First-principles data

CH₂C(O)CCHCHC* → CHC(O)CCHCHC* + H* on Rh(211) by r2SCAN+rVV10//rev-vdW-DF2 (remark: not checked against measurements; the slab's lower magnetic state isn't used) -> ΔE of reaction with adsorbates at infinite separation -0.12 eV
Heusler Pd₂HfAl, cell and coordinates from the r²SCAN meta-GGA by r2SCAN + spin-orbit coupling + Boltzmann transport with a constant mean free path (remark: not checked against measurements; the lattice has imaginary phonons at 295 K in one or more functionals) -> three-axis-averaged transverse orbital Δρ/ρ(0) at Bℓ = 100 T nm (ℓ the mean free path) 1.1 %, three-axis-averaged transverse orbital Δρ/ρ(0) at Bℓ = 1000 T nm (ℓ the mean free path) 41 %, longitudinal orbital MR (three-axis average, field × mean free path = 100 T nm) 0.59 %, longitudinal orbital MR (three-axis average, field × mean free path = 1000 T nm) 12 %
(101) face of alpha-cristobalite SiO₂ carrying 4.9 hydroxyls per square nanometre as single silanols, N atom (in C6H6N; bonded to H and C, and to Si of the surface) of the adsorbed product of the step OH* + aniline → NHPh* + H2O, areal coverage of 0.61 per square nanometer by HSE06 ΔSCF on r2SCAN+rVV10 geometries (remark: not checked against measurements; the product may have lower forms) -> N 1s CLS vs. N bonded to 2 H and C in gaseous benzenamine -0.90 eV
bare amorphous InGaZnO4, N atom (bonded to 2 C and In, and to Ga of the surface) of intact adsorbed In(NMe2)3, coverage 0.86 per nm² by HSE06 ΔSCF on r2SCAN+rVV10 geometries (remark: its lab check passed, but had no case like this; one small patch, and a learned potential made the glass) -> N 1s XPS peak position on a binding-energy scale zeroed at the adsorbate-free surface's vacuum level and calibrated with one measured line 404.28 eV
Al(CH₃CH(CH₂)CH₃)F adsorbate on the RhAl(110) slab with a terminating layer of Al and Rh by RPBE//rev-vdW-DF2 (remark: the same calculation in rev-vdW-DF2 missed its lab check) -> formation energy taking Al(s), CH₄(g), HF(g) and H₂(g) as the reference states 0.77 eV
gaseous Mn2(CO)10, name: dimanganese decacarbonyl by ωB97X-D3(BJ) -> vibrational zero-point energy 2.431 eV
gas-phase reaction AlH3(NH3) → AlH3 + NH3 by a collision-limit estimate on CCSD(T)//PBE0-D3(BJ) (remark: not checked against measurements) -> log₁₀ of the upper-bound high-pressure-limit rate coefficient in s⁻¹ at 200 °C 4.4, log₁₀ of the upper-bound high-pressure-limit rate coefficient in s⁻¹ at 300 °C 6.5, log₁₀ of the upper-bound high-pressure-limit rate coefficient in s⁻¹ at 400 °C 8.0
the gas-phase reaction ReCp(CO)2(N2) → ReCp(CO)2 + N2 by ωB97M(2)//PBE0-D3(BJ) (remark: not checked against measurements) -> BDE_298 151.5 kJ mol⁻¹